First-principles data

FeGe (C2/m) was studied in r2SCAN+DMFT at 600 K with a fixed double counting, paramagnetic, with an assumed rate for phonons, where its electrical resistivity at 600 K from dynamical mean-field theory equals 127 μΩ cm.